- Ag<sub>7</sub>Cu(P<sub>2</sub>O<sub>7</sub>)<sub>4</sub> in C2: DFT (r2SCAN) incompressibility 86 GPa